Simulation summary

* aqueous-phase scission of the Si-N linkage of the cluster Si(NHSiH₃)₂(NH₂)-NH₂ (model for Si3N4) by HO₂⁻, keeping the anion's O-O bond unbroken, plus 3 explicit H2O, etchant conc. 1 M, proceeding associatively: LC-ωPBE-D3(BJ)/SMD//B3LYP-D4 (remark: this method missed its lab check) complexation free energy at 25 °C (reactant complex minus separated reactants) 20.8 kJ/mol, ΔG of TS1 for Si-O bond formation at 25 °C with respect to the separate reactants 37.9 kJ/mol, relative free energy ΔG of the adduct IM1 at 25 °C (separated reactants taken as zero) 25.0 kJ/mol, ΔG of TS2 vs. separated reactants (H transfer, 25 °C) 34.6 kJ/mol, second-intermediate free energy referenced to the free reactants (adduct, 25 °C) 14.5 kJ/mol, relative Gibbs energy of intermediate 3 (adduct, 25 °C, separated reactants = 0) 18.9 kJ/mol